{"compound": "t-ZrO2 (001) slab in vacuum (P42/nmc, 2 cation layers)", "system": "H2O adsorbed on both surfaces at 2 per 26 Å² each, indexed to lattice parameters 3.6, 3.6 and 5.2 Å", "method": "r²SCAN+rVV10", "remark": "not checked against measurements; it may have no barrier to the lower form; sensitive to the arrangement of H; only metastable", "average bond length of 2-fold cation-coordinated H2O at the termination with the lower vacuum level [angstrom]": 2.40, "mean q_Bader of H2O bound to 2 cations (face with lower E_vac) [e]": 0.00}